GGA-PBEsol run on ScPt5Zn4 (space group P4/mmm) finished: mean atomic volume = 14.5 A^3/atom
r²SCAN run on CoPdNi2 (space group P4/mmm) finished: a = 2.585 Å, unit cell dimension c = 7.038 Å
GGA-PBEsol run on HfSn7B4N4 (space group Cm) (remark: doubtful: the cell and its end members may not have kept one structure) finished: ΔH_mix relative to Hf2BN (Cmcm) and Sn2BN (Cmcm) = -5.284 meV atom⁻¹
HSE06 run on CoPd5(100) surface (space group Cmmm), thickness t = 3.8 Å finished: computed VBM–CBM gap = 0.00 eV
r²SCAN run on CaMg5Pt6(010) surface (space group Cmmm), thickness t = 19.1 Å finished: ⟨dNN⟩ = 2.716 Å, extent of the slab's atomic coordinates along the surface normal = 17.60 Å, min. internuclear distance = 2.646 Å
PET-OMat-S (machine-learned potential) run on Co2Ni2Ge3Si5 (space group Cm) finished: heat of formation = -0.29 eV atom⁻¹
HSE03 run on YTe2 (space group P4/nmm), neutral Te-on-Y antisite, 24-atom cell (remark: doubtful: the cell's symmetry or starting geometry may have kept it from a lower structure) finished: D(E) averaged from about 0.4 eV below to about 0.4 eV above EF = 0.296 states/eV per atom
GGA-PBEsol run on Ga7P4Sb3 (space group Cm) finished: computed E_LUMO − E_HOMO = 0.000 eV